Relaxed structures from a DFT study of Cu on Si's site at the Si core of the 90° Shockley partial in SiC (F-43m)

They can include metastable forms and reference structures, such as a clean host or a free molecule. Learned potentials proposed many of the starting structures, and made any amorphous part.

The defect in the dipole's cell (C288CuSi287, charge +1), relaxed in r2SCAN:
576
Lattice="15.0888 -15.1411 0.0158 16.9147 15.1411 -0.0209 0 0 12.3218" pbc="T T T"
C 8.443 -7.889 0.015
Si 15.609 -7.256 0.005
Si 20.908 -7.245 0.005
C 15.643 -5.364 0.005
C 20.927 -5.374 0.008
Si 22.701 -4.779 0.024
Si 6.618 -4.697 0.005
Si 17.431 -4.734 0.003
C 22.753 -2.895 0.024
C 27.853 -2.914 0.005
C 17.532 -2.844 0
Si 6.169 0.42 -0.002
Si 10.945 0.491 0.019
C 16.256 2.21 -0.004
C 27.274 2.156 0.001
C 5.892 2.281 0.002
C 10.997 2.306 0.001
Si 18.068 2.843 -0.007
Si 12.792 2.889 0.001
C 18.145 4.733 0
C 23.547 4.678 0.026
C 7.574 4.825 0.005
C 12.843 4.751 0.007
Si 25.352 5.324 0.002
Si 9.341 5.404 -0.004
Si 14.618 5.372 0.003
Si 19.946 5.354 0.003
C 9.342 7.254 0.006
C 14.631 7.251 0.006
C 19.968 7.254 0
Si 11.106 7.86 0.022
Si 16.4 7.887 -0.001
Si 21.76 7.886 0.004
C 11.086 9.721 0.049
C 16.37 9.776 -0.007
C 21.744 9.794 -0.007
Si 12.832 10.359 0.004
Si 18.137 10.41 -0.011
C 8.042 -0.319 0.103
Si 23.542 2.753 0.063
Si 24.525 -2.32 0.17
C 25.06 -0.498 0.605
C 26.597 -0.492 1.312
C 13.064 -12.938 1.54
Si 14.824 -12.297 1.543
C 14.745 -10.408 1.545
C 20.032 -10.353 1.537
Si 11.134 -9.811 1.549
Si 16.511 -9.771 1.545
C 11.132 -7.893 1.546
C 16.494 -7.884 1.545
Si 12.93 -7.259 1.547
Si 18.263 -7.249 1.544
C 12.964 -5.354 1.546
C 18.292 -5.367 1.544
C 7.555 -5.307 1.546
Si 9.375 -4.692 1.525
Si 14.77 -4.733 1.545
Si 20.066 -4.747 1.547
C 20.146 -2.864 1.54
C 3.849 -2.808 1.549
C 9.428 -2.776 1.493
C 14.869 -2.837 1.544
Si 11.303 -2.186 1.525
Si 16.688 -2.207 1.538
C 22.167 -0.38 1.488
C 11.608 -0.288 1.541
C 16.913 -0.319 1.522
Si 13.45 0.345 1.537
Si 18.748 0.312 1.496
Si 30.19 0.311 1.5
Si 3.505 0.354 1.539
C 3.271 2.234 1.528
C 13.616 2.223 1.539
C 18.947 2.199 1.526
C 8.415 2.346 1.541
Si 26.272 2.723 1.549
Si 20.788 2.803 1.531
Si 4.984 2.925 1.521
Si 15.41 2.852 1.538
C 15.484 4.736 1.542
C 20.841 4.708 1.541
C 26.245 4.661 1.536
C 10.208 4.783 1.548
Si 6.691 5.433 1.525
Si 17.269 5.368 1.54
C 22.667 7.248 1.547
C 17.29 7.26 1.539
Si 13.747 7.873 1.548
Si 19.073 7.891 1.538
C 13.718 9.75 1.547
C 19.05 9.789 1.532
Si 15.469 10.396 1.534
Si 20.832 10.431 1.531
C 15.383 12.282 1.519
Si 17.124 12.93 1.515
C 16.915 14.822 1.499
C 21.772 -7.859 1.55
Si 23.546 -7.28 1.555
Si 7.545 -7.242 1.557
C 23.544 -5.436 1.562
Si 25.294 -4.832 1.626
Si 21.922 -2.269 1.553
Si 26.97 -2.327 1.552
Si 5.637 -2.14 1.551
C 5.369 -0.244 1.559
Si 8.492 0.535 1.574
Si 10.184 2.936 1.562
Si 22.652 5.323 1.565
Si 11.979 5.38 1.551
C 11.986 7.241 1.559
C 25.267 -2.99 1.715
C 24.383 2.106 1.655
Si 23.918 0.232 1.867
C 29.294 -0.336 3.003
Si 21.333 0.27 3.017
Si 27.41 0.264 2.958
C 15.723 -12.927 3.083
Si 17.467 -12.282 3.087
C 12.056 -10.427 3.086
C 17.398 -10.4 3.086
Si 13.838 -9.786 3.085
Si 19.147 -9.75 3.086
C 8.444 -7.893 3.094
C 13.825 -7.889 3.085
C 19.131 -7.88 3.087
Si 15.609 -7.257 3.085
Si 20.892 -7.257 3.088
Si 10.24 -7.248 3.088
C 15.644 -5.366 3.084
C 20.901 -5.404 3.089
C 10.262 -5.324 3.082
Si 22.669 -4.838 3.094
Si 6.658 -4.651 3.09
Si 12.079 -4.713 3.087
Si 17.43 -4.735 3.084
C 22.675 -3.014 3.089
C 27.856 -2.901 3.099
C 12.156 -2.804 3.091
C 17.527 -2.846 3.08
C 6.661 -2.67 3.086
Si 2.881 -2.198 3.077
Si 14.011 -2.199 3.086
Si 19.32 -2.221 3.077
Si 8.608 -2.143 3.058
C 2.645 -0.305 3.062
C 9.143 -0.304 3.051
C 14.24 -0.309 3.09
C 19.532 -0.333 3.055
Si 0.838 0.324 3.057
Si 16.076 0.326 3.073
Si 10.873 0.362 3.13
C 11.01 2.24 3.084
C 16.266 2.211 3.074
C 21.651 2.156 3.094
C 27.25 2.161 3.061
C 5.816 2.371 3.077
Si 18.075 2.841 3.071
Si 29.04 2.815 3.056
Si 12.784 2.863 3.09
Si 7.554 3.003 3.071
C 12.841 4.738 3.089
C 18.151 4.734 3.076
C 23.544 4.677 3.126
C 7.57 4.837 3.067
Si 25.353 5.319 3.084
Si 9.339 5.413 3.085
Si 14.615 5.366 3.085
Si 19.952 5.355 3.08
C 14.629 7.246 3.085
C 9.339 7.261 3.086
C 19.976 7.262 3.077
Si 11.108 7.854 3.104
Si 16.397 7.884 3.08
Si 21.772 7.899 3.082
C 11.094 9.704 3.129
C 16.366 9.771 3.074
C 21.768 9.826 3.072
Si 12.831 10.361 3.093
Si 18.131 10.406 3.069
C 18.039 12.297 3.057
Si 14.474 12.917 3.051
Si 6.014 0.527 3.169
Si 23.531 2.754 3.184
Si 24.358 -2.344 3.267
C 23.842 -0.511 3.731
Si 8.117 0.528 4.318
C 22.299 -0.499 4.403
C 26.74 -0.38 4.543
C 13.047 -12.941 4.618
Si 14.815 -12.302 4.623
C 14.739 -10.412 4.627
C 20.027 -10.354 4.637
Si 11.153 -9.791 4.628
Si 16.505 -9.773 4.628
C 11.144 -7.886 4.625
C 16.489 -7.887 4.627
C 21.774 -7.861 4.63
Si 12.936 -7.254 4.625
Si 18.258 -7.251 4.627
Si 23.546 -7.272 4.642
Si 7.545 -7.246 4.634
C 12.97 -5.354 4.623
C 18.285 -5.373 4.627
C 23.545 -5.42 4.646
C 7.553 -5.313 4.63
Si 20.058 -4.759 4.627
Si 9.37 -4.687 4.633
Si 14.772 -4.731 4.624
C 20.131 -2.886 4.622
C 3.819 -2.832 4.614
C 9.41 -2.757 4.641
C 14.873 -2.838 4.623
Si 21.905 -2.325 4.611
Si 26.965 -2.271 4.629
Si 5.586 -2.154 4.615
Si 16.687 -2.205 4.62
C 5.184 -0.281 4.64
C 16.905 -0.317 4.616
Si 3.429 0.34 4.622
Si 18.723 0.317 4.6
Si 30.165 0.308 4.564
C 3.255 2.231 4.617
C 13.63 2.221 4.625
C 18.934 2.205 4.615
C 8.428 2.337 4.576
Si 15.415 2.849 4.62
Si 20.767 2.817 4.619
Si 26.343 2.802 4.634
Si 4.969 2.922 4.625
Si 10.189 2.918 4.619
C 15.488 4.735 4.622
C 20.834 4.717 4.625
C 26.282 4.705 4.619
C 10.211 4.777 4.617
Si 22.645 5.334 4.647
Si 6.689 5.427 4.613
Si 11.981 5.378 4.632
Si 17.271 5.365 4.619
C 11.987 7.241 4.64
C 17.289 7.255 4.618
C 22.664 7.252 4.627
Si 13.749 7.871 4.628
Si 19.07 7.884 4.617
C 13.721 9.744 4.626
C 19.042 9.779 4.609
Si 15.467 10.397 4.613
Si 20.82 10.416 4.609
C 15.379 12.287 4.597
Si 17.12 12.93 4.594
C 16.907 14.824 4.574
Si 25.303 -4.821 4.684
C 25.282 -2.97 4.739
Si 11.298 -2.162 4.658
C 11.595 -0.275 4.7
Si 13.428 0.339 4.656
C 24.558 2.14 4.739
Si 24.991 0.259 4.951
C 7.788 -0.299 5.947
Si 21.505 0.261 6.046
Si 8.32 -2.158 6.106
C 19.618 -0.336 6.101
C 29.374 -0.34 6.122
Si 27.575 0.262 6.078
Si 6.039 0.361 6.149
C 21.682 2.157 6.136
C 5.874 2.255 6.138
Si 7.58 2.958 6.125
C 7.572 4.808 6.137
Si 18.132 10.407 6.149
C 18.04 12.297 6.139
Si 14.48 12.908 6.14
C 15.718 -12.928 6.167
Si 17.463 -12.283 6.17
C 12.059 -10.421 6.17
C 17.398 -10.397 6.17
Si 13.84 -9.782 6.169
Si 19.148 -9.74 6.172
C 8.444 -7.893 6.175
C 13.825 -7.886 6.167
C 19.138 -7.867 6.17
Si 10.243 -7.255 6.165
Si 15.608 -7.255 6.168
Si 20.904 -7.242 6.17
C 15.643 -5.363 6.166
C 20.926 -5.371 6.171
C 10.274 -5.346 6.156
Si 22.7 -4.779 6.185
Si 6.603 -4.713 6.167
Si 12.087 -4.723 6.166
Si 17.43 -4.733 6.166
C 22.753 -2.895 6.184
C 27.853 -2.914 6.166
C 6.527 -2.818 6.155
C 12.185 -2.827 6.17
C 17.531 -2.843 6.161
Si 2.883 -2.203 6.162
Si 14.022 -2.201 6.168
Si 19.331 -2.218 6.153
C 2.64 -0.311 6.176
C 14.266 -0.315 6.177
Si 0.824 0.322 6.155
Si 16.072 0.323 6.159
C 16.263 2.211 6.162
C 27.274 2.155 6.163
C 11.066 2.35 6.16
Si 18.069 2.842 6.156
Si 23.542 2.752 6.224
Si 29.05 2.825 6.152
Si 12.817 2.903 6.165
C 18.146 4.732 6.161
C 23.547 4.677 6.187
C 12.863 4.768 6.169
Si 25.352 5.321 6.162
Si 9.339 5.402 6.156
Si 14.626 5.381 6.165
Si 19.945 5.351 6.164
C 19.965 7.249 6.16
C 9.339 7.252 6.161
C 14.636 7.257 6.167
Si 11.104 7.86 6.183
Si 16.401 7.888 6.159
Si 21.755 7.878 6.164
C 11.084 9.721 6.208
C 16.368 9.775 6.154
C 21.733 9.781 6.152
Si 12.832 10.359 6.165
Si 24.526 -2.32 6.33
Si 10.888 0.505 6.284
C 25.06 -0.498 6.765
Si 8.77 0.518 7.281
C 26.597 -0.493 7.474
C 9.395 -2.758 7.623
C 22.166 -0.38 7.648
C 8.449 2.333 7.625
C 13.063 -12.938 7.705
Si 14.823 -12.297 7.709
C 14.744 -10.409 7.709
C 20.038 -10.374 7.7
Si 11.133 -9.812 7.712
Si 16.509 -9.771 7.71
C 11.132 -7.895 7.709
C 16.493 -7.885 7.708
C 21.774 -7.872 7.704
Si 12.93 -7.26 7.709
Si 23.545 -7.284 7.716
Si 7.544 -7.246 7.716
Si 18.262 -7.248 7.709
C 12.966 -5.359 7.709
C 18.291 -5.367 7.707
C 23.543 -5.438 7.721
C 7.55 -5.317 7.702
Si 9.365 -4.68 7.671
Si 14.77 -4.734 7.708
Si 20.066 -4.748 7.71
C 20.145 -2.864 7.701
C 3.829 -2.823 7.706
C 14.872 -2.84 7.709
Si 21.922 -2.269 7.714
Si 26.97 -2.328 7.714
Si 5.612 -2.178 7.713
Si 11.305 -2.161 7.692
Si 16.689 -2.206 7.701
C 5.352 -0.281 7.743
C 16.922 -0.319 7.688
Si 3.487 0.345 7.711
Si 13.448 0.33 7.727
Si 18.75 0.312 7.66
Si 30.188 0.311 7.669
C 3.277 2.227 7.692
C 13.624 2.219 7.709
C 18.949 2.199 7.69
Si 26.272 2.722 7.71
Si 15.408 2.849 7.704
Si 20.788 2.802 7.694
Si 5.002 2.899 7.673
Si 10.189 2.963 7.685
C 15.487 4.735 7.704
C 20.841 4.706 7.702
C 26.245 4.66 7.698
C 10.216 4.808 7.702
Si 22.651 5.321 7.726
Si 6.699 5.413 7.682
Si 11.985 5.389 7.707
Si 17.269 5.367 7.701
C 11.989 7.25 7.719
C 22.665 7.243 7.707
C 17.288 7.257 7.7
Si 13.749 7.877 7.708
Si 19.07 7.886 7.699
C 13.719 9.753 7.709
C 19.043 9.783 7.692
Si 15.469 10.397 7.695
Si 20.822 10.418 7.69
C 15.382 12.283 7.682
Si 17.122 12.929 7.68
C 16.912 14.821 7.675
Si 25.294 -4.833 7.787
C 11.678 -0.295 7.764
C 24.382 2.105 7.816
C 25.266 -2.99 7.876
Si 23.918 0.232 8.027
C 8.884 -0.294 8.953
Si 27.409 0.264 9.121
C 15.733 -12.927 9.247
Si 17.48 -12.283 9.249
C 12.055 -10.427 9.248
C 17.403 -10.402 9.248
Si 13.837 -9.786 9.247
Si 19.157 -9.76 9.246
C 13.825 -7.89 9.247
C 19.135 -7.888 9.247
Si 15.608 -7.258 9.247
Si 20.897 -7.267 9.247
Si 10.236 -7.241 9.245
C 15.644 -5.367 9.246
C 20.903 -5.411 9.249
C 10.255 -5.312 9.234
Si 6.65 -4.665 9.243
Si 12.077 -4.714 9.245
Si 17.43 -4.735 9.246
C 17.529 -2.847 9.242
C 6.639 -2.716 9.233
Si 2.888 -2.203 9.244
Si 14.011 -2.201 9.248
Si 19.321 -2.221 9.239
Si 8.541 -2.106 9.181
C 2.669 -0.308 9.247
C 19.536 -0.333 9.218
C 29.291 -0.337 9.168
Si 0.847 0.324 9.23
Si 16.087 0.323 9.243
Si 21.335 0.269 9.179
Si 10.72 0.38 9.238
C 16.266 2.21 9.241
C 27.249 2.161 9.223
C 5.873 2.308 9.218
C 10.977 2.255 9.23
Si 18.074 2.84 9.234
Si 29.039 2.815 9.219
Si 7.622 2.939 9.217
Si 12.759 2.86 9.237
C 12.837 4.739 9.247
C 18.15 4.733 9.239
C 7.578 4.808 9.206
Si 25.352 5.32 9.245
Si 9.338 5.41 9.241
Si 14.611 5.365 9.242
Si 19.95 5.354 9.242
C 14.629 7.246 9.246
C 9.338 7.262 9.247
C 19.973 7.259 9.239
Si 16.397 7.883 9.24
Si 21.768 7.894 9.243
C 16.367 9.772 9.236
C 21.762 9.815 9.231
Si 18.132 10.406 9.231
C 18.044 12.298 9.221
Si 14.474 12.917 9.214
C 8.442 -7.893 9.255
Si 22.67 -4.84 9.255
C 22.675 -3.016 9.25
C 27.856 -2.9 9.261
C 12.154 -2.814 9.251
C 14.27 -0.314 9.263
Si 6.077 0.483 9.27
C 21.652 2.156 9.256
Si 23.531 2.754 9.345
C 23.544 4.677 9.288
Si 11.108 7.855 9.265
C 11.094 9.705 9.291
Si 12.832 10.362 9.254
Si 24.357 -2.345 9.428
C 23.842 -0.512 9.892
C 22.3 -0.5 10.564
Cu 8.172 0.487 10.564
C 26.738 -0.38 10.705
Si 30.166 0.309 10.726
C 16.909 14.823 10.736
C 13.05 -12.941 10.779
Si 14.819 -12.301 10.784
C 14.741 -10.411 10.787
C 20.047 -10.372 10.788
Si 11.151 -9.787 10.789
Si 16.508 -9.774 10.787
C 11.141 -7.88 10.784
C 16.491 -7.888 10.787
C 21.781 -7.873 10.789
Si 12.935 -7.254 10.785
Si 18.261 -7.253 10.785
Si 23.549 -7.275 10.803
Si 7.545 -7.243 10.795
C 12.969 -5.356 10.782
C 18.287 -5.374 10.786
C 23.546 -5.422 10.808
C 7.551 -5.311 10.788
Si 20.06 -4.762 10.786
Si 25.304 -4.821 10.846
Si 9.361 -4.669 10.782
Si 14.772 -4.734 10.785
C 20.132 -2.889 10.782
C 3.844 -2.82 10.779
C 14.874 -2.842 10.784
C 9.39 -2.73 10.783
Si 21.905 -2.326 10.772
Si 26.964 -2.271 10.791
Si 5.632 -2.169 10.772
Si 11.272 -2.181 10.795
Si 16.69 -2.207 10.782
C 5.349 -0.275 10.795
C 11.518 -0.285 10.798
C 16.916 -0.319 10.781
Si 13.421 0.344 10.782
Si 18.729 0.315 10.764
Si 3.497 0.351 10.781
C 3.29 2.231 10.773
C 13.603 2.22 10.783
C 18.936 2.204 10.778
C 8.42 2.432 10.765
Si 15.404 2.849 10.778
Si 20.768 2.818 10.781
Si 26.342 2.803 10.796
Si 5.016 2.904 10.78
Si 10.14 2.937 10.758
C 15.481 4.734 10.783
C 20.834 4.718 10.787
C 26.281 4.706 10.78
C 10.221 4.796 10.781
Si 22.645 5.335 10.808
Si 6.712 5.407 10.764
Si 11.978 5.385 10.787
Si 17.268 5.365 10.78
C 11.991 7.247 10.802
C 17.289 7.256 10.78
C 22.664 7.254 10.789
Si 13.75 7.873 10.787
Si 19.072 7.886 10.778
C 13.723 9.746 10.788
C 19.048 9.784 10.771
Si 15.469 10.398 10.774
Si 20.829 10.422 10.77
C 15.382 12.288 10.759
Si 17.124 12.931 10.757
C 25.281 -2.97 10.9
C 24.558 2.14 10.901
Si 24.99 0.259 11.112
Si 21.507 0.26 12.208
Si 27.574 0.263 12.238
C 15.728 -12.927 12.322
Si 17.475 -12.282 12.325
C 12.059 -10.419 12.329
C 17.404 -10.397 12.325
Si 13.84 -9.781 12.329
Si 19.156 -9.741 12.322
C 13.825 -7.886 12.328
C 19.141 -7.869 12.324
Si 10.241 -7.249 12.324
C 10.269 -5.334 12.313
Si 12.086 -4.724 12.321
C 6.565 -2.791 12.32
C 12.177 -2.823 12.318
Si 2.902 -2.198 12.322
Si 8.381 -2.156 12.32
Si 14.018 -2.206 12.321
Si 19.332 -2.219 12.314
C 2.678 -0.305 12.318
C 14.246 -0.315 12.317
C 19.621 -0.337 12.263
C 29.372 -0.34 12.28
Si 0.842 0.324 12.304
Si 16.07 0.323 12.31
C 21.683 2.157 12.297
Si 29.051 2.826 12.311
Si 7.599 2.975 12.276
C 18.052 12.303 12.3
Si 14.48 12.908 12.3
